Computed values

Formula  Space group  Theory  Remark  ΔH_mix relative to MgSn5O6 (Pmm2) and MgGe5O6 (Pmm2) [meV/atom]
Sn2MgGe3O6  Pmm2, no. 25  r²SCAN+rVV10  doubtful: the cell and its end members may not have kept one structure  24.72